| crystal | symmetry | theory | result |
|---|---|---|---|
| Rh₅SiSn | P4/mmm | r²SCAN | average Bader volume of Rh 16.1 Å3; average Bader volume of Sn 14.2 Å3; average Bader volume of Si 9.4 Å3 |
| Ag₂Rb₂Se₄Ti | C222 | r2SCAN+rVV10 | average Bader volume of Rb 28.4 Å3; average Bader volume of Ag 23.0 Å3; average Bader volume of Ti 10.7 Å3; average Bader volume of Se 35.3 Å3 |